Computed values

amorphous SiO2 dried to 1.4 free OH per nm², with strained Si atoms exposed, reaction [C6H5N]H* + Ru(EtCp)2 → [C6H5N]Ru(EtCp)* + EtCpH (Ru(EtCp)2 = bis(ethylcyclopentadienyl)ruthenium) at a full inhibitor layer of aniline (bound by aniline → C6H6N* + H*; 1.4 per nm²), less one molecule per cell,, lateral cell area 1.45 nm², under 10 Pa of gas | transition-state theory on r²SCAN+rVV10 (remark: not checked against measurements; crowded by its periodic images; one patch of a glass that a learned potential made; the slab has a lower form; with estimated vibrations) | log10 of the site-normalized net reaction rate in s⁻¹ at 150 °C, with competing channels neglected: -25.5 | log10 of the site-normalized net reaction rate in s⁻¹ at 250 °C, with competing channels neglected: -21.2 | log10 of the site-normalized net reaction rate in s⁻¹ at 350 °C, with competing channels neglected: -18.3